Computed values

Formula  Space group  Method  Interband contribution to ε2 at 0.5 eV  Interband contribution to ε2 at 0.75 eV  Interband contribution to ε2 at 1 eV  Interband contribution to ε2 at 1.25 eV  Interband contribution to ε2 at 1.5 eV  Interband contribution to ε2 at 2 eV
Cr3RbF9  P6/mmm  r2SCAN+U  0.01  1.3  2.1  1.0  0.27  0.06
ZrCuAl  P-62m  r2SCAN  46  48  50  37  29  23